According to r2SCAN+rVV10, orthorhombic Mg₂BeB₂C₃ (Amm2) has a net magnetic moment μ of 0.0 Bohr magnetons per atom.

According to r²SCAN, tetragonal CaAg₂S₂ (I4₁/amd) has a net magnetic moment μ of 0.0 Bohr magnetons per atom.

According to r²SCAN, monoclinic Zn₂GeN₂ (Pc) has a net magnetic moment μ of 0.0 Bohr magnetons per atom.

At the r²SCAN level, tetragonal Ta₇Re₃Au (I4mm) shows a net magnetic moment μ of 0.0 Bohr magnetons per atom.

At the r²SCAN level, MAX-phase Zr₂GaC shows a net magnetic moment μ of 0.0 Bohr magnetons per atom.

At the r2SCAN+U level, monoclinic BaNi₂HfO₆ (Cm) shows a net magnetic moment μ of 0.0 Bohr magnetons per atom.

According to r2SCAN+U, monoclinic Cu₃ZnBeO₅ (Cm) has a net magnetic moment μ of 0.0 Bohr magnetons per atom.

At the r2SCAN+U level, orthorhombic MnVF₄ (Cmmm) shows a net magnetic moment μ of 0.3 Bohr magnetons per atom.

At the r²SCAN level, hexagonal In₃N (P6₃/mcm) shows a net magnetic moment μ of 0.0 Bohr magnetons per atom.

According to r²SCAN, monoclinic Sr₂B (C2/m) has a net magnetic moment μ of 0.0 Bohr magnetons per atom.

At the r²SCAN level, tetragonal Ti₈Co₂CuC₈ (I4/mmm) shows a net magnetic moment μ of 0.0 Bohr magnetons per atom.

At the r2SCAN+rVV10 level, orthorhombic Ag₅HgIn₂ (Amm2) shows a net magnetic moment μ of 0.0 Bohr magnetons per atom.